Calculated properties

formula	case	method	remark	quadrupole coupling C_Q of ¹⁷O [MHz]	field-gradient asymmetry η
amorphous InGaZnO4 quenched at 3 K/ps	O atom (of a hydroxyl; neighbours Ga at 1.91 Å (which has 5 O), In at 2.31 Å (3 O); H at 0.967 Å; 0.97 Å from the defect) at interstitial H (charge -1; as a hydroxyl; nearest metals Ga at 2.4 Å, In at 2.6 Å, Ga at 2.7 Å, Ga at 2.9 Å and Zn at 3.1 Å)	LAK on r2SCAN geometries	such values missed their lab check; a learned potential made the glass; metals trap two of the electrons, and in HSE06 such forms are almost never as stable as charge +1; the sign means little, as η is near 1	-7.42	0.87